Computed values

DFT (r2SCAN) predicts that the ordered Cd₀.₅Zn₀.₅S (110) surface (I-42d) (7.9 Å slab) has a surface energy of 0.5 J/m².

MACE-MPA-0 (machine-learned potential) gives the Zn₅NiTi₂ (100) surface (I4/mmm) (5.7 Å slab) a surface energy of 1.4 J/m².

rev-vdW-DF2 predicts that the Zr₄HfN (110) surface (P-1) (11.1 Å slab) (remark: doubtful: it includes the strain energy of another functional's geometry) has a surface energy of 2.0 J/m².

r2SCAN+D3(BJ)-ATM gives the (100) surface plane of baryte (barium sulfate) (8.8 Å slab) a surface energy of 0.7 J/m².

HSE03 gives the (100) surface of La4In2O (I4/mmm) (7.3 Å film) (remark: doubtful: it includes the strain energy of another functional's geometry) a surface energy of 0.9 J/m².

PET-OMAD-S (machine-learned potential) predicts that the Au₂Mg₅Ba (010) surface (Immm) (12.4 Å slab) has a surface energy of 0.7 J/m².

DFT (r2SCAN) predicts that the CoMoP (100) surface (Pnma) (5.7 Å slab) has a surface energy of 3.0 J/m².

DFT-PBEsol predicts that the RhCs₂F₄Cl₂ (100) surface (I4/mmm) (3.5 Å slab) has a surface energy of 0.2 J/m².